{"formula": "methyl-terminated amorphous SiO₂ with residual OH (2.8 Si-CH₃ and 1.4 OH per nm²), a model of SiOCH", "case": "reaction OH* + MeSO3H → O3SMe* + H2O (MeSO3H = methanesulfonic acid), 1.45 nm² supercell, gas pressure 10 Pa", "xc": "transition-state theory on optB88-vdW//r²SCAN+rVV10", "remark": "r2SCAN+rVV10 missed its lab check on sticking probabilities; a higher saddle may lie on the way; a lower path may exist; one patch of a glass that a learned potential made; the saddle covers only part of the step; the slab may have a lower form", "log10 of net reaction events per site per second at 150 °C, disregarding competing reactions": -1.1, "log10 of net reaction events per site per second at 250 °C, disregarding competing reactions": -1.1, "log10 of net reaction events per site per second at 350 °C, disregarding competing reactions": -1.1, "log10 of net reaction events per site per second at 450 °C, disregarding competing reactions": -1.1}
{"formula": "amorphous Si₃N₄ with surface densities of 4.3 NH₂ and 4.3 NH per nm²", "case": "reaction N-[C4H8O]* + Hf(OtBu)4 → N-Hf(OtBu)3* + [C4H8O]OtBu* (Hf(OtBu)4 = tetrakis(tert-butoxo)hafnium) at a full inhibitor layer of butanal (bound by butanal → C4H8O*; 0.9 per nm²), 1.16 nm² supercell, gas pressure 10 Pa", "xc": "transition-state theory on optB88-vdW//r²SCAN+rVV10", "remark": "not checked against measurements; a higher saddle may lie on the way; an unconfirmed saddle; crowded by its periodic images; its edge-sharing tetrahedra may be unusually reactive; one patch of a glass that a learned potential made; the product can fall back, so it assumes a further step that takes 1 s; the slab has a lower form; with estimated vibrations", "log10 of net reaction events per site per second at 150 °C, disregarding competing reactions": -20.4, "log10 of net reaction events per site per second at 250 °C, disregarding competing reactions": -17.3, "log10 of net reaction events per site per second at 350 °C, disregarding competing reactions": -17.5}
{"formula": "TiN (100), bare", "case": "reaction HfCp(OMe)3 → Hf(C5H5)(OMe)2* + OMe* (HfCp(OMe)3 = (cyclopentadienyl)trimethoxohafnium), 1.16 nm² supercell, gas pressure 10 Pa", "xc": "transition-state theory on rev-vdW-DF2//r²SCAN+rVV10", "remark": "this method missed its lab check on sticking probabilities; crowded by its periodic images; the product can fall back, so it assumes a further step that takes 1 s", "log10 of net reaction events per site per second at 150 °C, disregarding competing reactions": -6.7, "log10 of net reaction events per site per second at 250 °C, disregarding competing reactions": -5.3, "log10 of net reaction events per site per second at 350 °C, disregarding competing reactions": -4.3, "log10 of net reaction events per site per second at 450 °C, disregarding competing reactions": -3.6}
{"formula": "pristine Ru(0001)", "case": "reaction Ru(PhEt)(Et-chd) → Ru(PhEt)* + Et-chd* (Ru(PhEt)(Et-chd) = (1-ethyl-1,4-cyclohexadiene)(ethylbenzene)ruthenium) at a full inhibitor layer of acetylacetone (enol) (bound by Hacac → C5H7O2* + ½ H2; 2.5 per nm²), less one molecule per cell,, 1.57 nm² supercell, gas pressure 10 Pa", "xc": "transition-state theory on optB88-vdW//r²SCAN+rVV10", "remark": "not checked against measurements; a spectator ligand has slipped on or left its metal; from a constrained structure, not a true saddle; the inhibitors move aside, over an unknown barrier; with estimated vibrations", "log10 of net reaction events per site per second at 150 °C, disregarding competing reactions": -17.9, "log10 of net reaction events per site per second at 250 °C, disregarding competing reactions": -14.4, "log10 of net reaction events per site per second at 350 °C, disregarding competing reactions": -12.1}
{"formula": "a-HfO₂ with an OH site density of 6.7 sites/nm²", "case": "reaction [C2H5O]* + HfCp(NMe2)3 → NMe2* + [C2H5O]Hf(C5H5)(NMe2)2 (HfCp(NMe2)3 = (cyclopentadienyl)tris(dimethylamido)hafnium) at a full inhibitor layer of ethanol (bound by EtOH + OH* → C2H5O* + H2O; 5.9 per nm²), less one molecule per cell,, 1.19 nm² supercell, gas pressure 10 Pa", "xc": "transition-state theory on ωB97M-V//r²SCAN+rVV10", "remark": "not checked against measurements; a higher saddle may lie on the way; from a constrained structure, not a true saddle; in the adsorbed product the ligand only bridges to the surface; one patch of a glass that a learned potential made; other bonds change too; the constraint may raise the top; the separated products may be too high; with estimated vibrations", "log10 of net reaction events per site per second at 150 °C, disregarding competing reactions": -27.4, "log10 of net reaction events per site per second at 250 °C, disregarding competing reactions": -23.5, "log10 of net reaction events per site per second at 350 °C, disregarding competing reactions": -20.9}
{"formula": "a-Al₂O₃ with an OH site density of 7.2 sites/nm²", "case": "reaction Ta(NMe2)5 → Ta(NMe2)4* + NMe2* (Ta(NMe2)5 = pentakis(dimethylamido)tantalum), 1.11 nm² supercell, gas pressure 10 Pa", "xc": "transition-state theory on optB88-vdW//r²SCAN+rVV10", "remark": "r2SCAN+rVV10 missed its lab check on sticking probabilities; a higher saddle may lie on the way; a lower path may exist; crowded by its periodic images; includes a rearrangement of the surface; one patch of a glass that a learned potential made; other bonds change too; the slab has a lower form; with estimated vibrations", "log10 of net reaction events per site per second at 150 °C, disregarding competing reactions": -18.2, "log10 of net reaction events per site per second at 250 °C, disregarding competing reactions": -14.0, "log10 of net reaction events per site per second at 350 °C, disregarding competing reactions": -12.3, "log10 of net reaction events per site per second at 450 °C, disregarding competing reactions": -11.0}
{"formula": "pristine W(110)", "case": "reaction Hf(NMe2)4 → C8H23HfN4* + H* (by C-H scission; Hf(NMe2)4 = tetrakis(dimethylamido)hafnium) at a full inhibitor layer of acetic acid (bound by AcOH → C2H3O2* + ½ H2; 7.4 per nm²), 1.48 nm² supercell, gas pressure 10 Pa", "xc": "transition-state theory on r²SCAN+rVV10", "remark": "not checked against measurements; assumes that the H is carried off; the inhibitors move aside, over an unknown barrier; with estimated vibrations", "log10 of net reaction events per site per second at 150 °C, disregarding competing reactions": -29.6, "log10 of net reaction events per site per second at 250 °C, disregarding competing reactions": -25.3, "log10 of net reaction events per site per second at 350 °C, disregarding competing reactions": -22.3}